First-principles data

compound & case & theory & remark & result \\
\hline
C segregated at the Σ9 (114)[1-10] symmetric tilt grain boundary in bcc Mo & A = 0.84 nm² per solute & RPBE & only its sign in r2SCAN was checked against measurements & ΔW_sep per solute atom (Rice-Wang), as-cleaved solute site, negative for embrittlement 0.47 eV \\
N impurity at the (10-13) symmetric tilt boundary with [1-210] tilt axis in hexagonal close-packed Ru & A = 0.67 nm² per solute & GGA-PBEsol & only its sign in r2SCAN was checked against measurements & Rice-Wang embrittlement energy per solute atom, signed negative for embrittlers and positive for cohesion enhancers, solute at its lowest-energy site on either fracture surface -1.22 eV \\